Computed values

compound & symmetry & method & remark & electron effective mass [m₀] \\
\hline
Au4 Cs3 K1 & Pm-3m & DFT-PBEsol & - & 0.35 \\
H6 Na2 Pd1 & Fm-3m & DFT (LDA) & - & 0.41 \\
Sn4Se7S & R3m & DFT-HSE06 & - & 0.34 \\
Be2 Se3 Te1 Zn2 & C2 & DFT-PBEsol & - & 0.23 \\
Ba1 Se2 Te1 & Cc & DFT-r2SCAN & doubtful: it relaxed to a cell whose proportions differ from the given one's by over 8% & 0.57 \\
Ga2 S4 Se1 & C2/m & HSE06+D3(BJ) & - & 0.31 \\
As3 Cl2 I1 Sr6 & C2/m & PBEsol+D3(BJ) & doubtful & 0.24 \\
Ca1 Hf3 O8 Sr1 & Cm & SOGGA & - & 1.08 \\
Cd1 In2 Li2 Se6 Zn1 & P1 & r2SCAN+D3(BJ)-ATM & - & 0.18 \\
Br3 Cl1 Rb4 & Pm-3m & DFT-r2SCAN & - & 0.40 \\
O4 Sc1 Ta1 & I4$_{1}$md & DFT (LDA) & - & 0.88 \\
Ga2 Li2 S1 Se3 & C2 & DFT-PBEsol & - & 0.25 \\
MgCu2SiS2TeSe & P1 & WC & - & 0.18 \\
O5 Pb1 Sr4 & I4 & DFT-r2SCAN & - & 0.76 \\
Ca4 Pb1 Sn1 Te6 & C2/m & r2SCAN+rVV10 & doubtful & 0.15 \\
Ba2 O8 Sn3 & C2/m & vdW-DF3-opt1 & - & 0.36 \\
Ag1 Au1 S4 Y2 & Pm & HISS & - & 0.37 \\
KAuS2 & P4/mbm & DFT-PBEsol & - & 0.66 \\
Ga2 In1 N4 Y1 & I-4 & DFT-r2SCAN & - & 0.21 \\
Ba1 O6 S2 Sr1 & R-3 & r2SCAN+D4 & - & 1.58 \\
In1 O2 Rb1 & R-3m & DFT-r2SCAN & - & 0.30 \\
Au1 Ba1 Na1 Se1 Te1 & P2 & optPBE-vdW & doubtful & 1.14 \\
Br1 Cl1 Lu1 S2 Sc1 & Pmm2 & DFT-r2SCAN & - & 1.53 \\
Ba2 F6 Pb1 & Immm & DFT-r2SCAN & - & 0.93 \\
K1 La1 Se2 & P6$_{3}$/mmc & r2SCAN+D3(BJ)-ATM & - & 0.68 \\
LiHfNO & Pmmn & OFR2 & - & 0.58 \\
Cs1 H4 K1 Rb2 & P4/mmm & DFT-r2SCAN & - & 0.53 \\
Al5 As1 P4 & I-4m2 & DFT-PBEsol & doubtful & 0.32 \\
Bi1 Cl6 In1 Rb2 & R3 & DFT-r2SCAN & - & 0.92 \\
In3GaAl2As6 & Pmm2 & DFT-r2SCAN & - & 0.06 \\
At2 Cs2 Na2 O1 & I4/mmm & DFT-HSE06 & - & 0.28 \\
Ca1 Cl6 Ge1 Na2 & R3 & DFT (LDA) & doubtful & 1.41 \\